Simulation summary

tetragonal Mn2AlSi (I4/mmm, no. 139); DFT-r2SCAN; average volume per atom 12.9 Å³/atom